Computed values

We ran RPBE on an adsorbed W monomer on a pseudomorphic Ir double layer on Rh(111) (remark: the same calculation in r2SCAN+rVV10 missed its lab check on metal adatoms; the added element's arrangement is assumed) and found that its adsorption energy from the free atom (negative if bound) is -6.250 eV.